Task: estimate the DFT (PBE) result for a freestanding sheet of Mo₂SeS₂Te.
Answer: mixing energy relative to isostructural Mo₂S₃Te and Mo₂Se₃Te sheets -4.501 meV atom⁻¹

Q: What does LAK give for a freestanding sheet of Mo₄SeS₅Te₂ (remark: doubtful: it includes the strain energy of another functional's geometry)?
A: The mixing energy relative to isostructural Mo₂S₃Te and Mo₂Se₃Te sheets is 2.319 meV atom⁻¹.

Task: estimate the DFT (PBEsol) result for a sheet of Mo2Se2STe.
Answer: mixing energy relative to isostructural Mo₂S₃Te and Mo₂Se₃Te sheets 1.269 meV atom⁻¹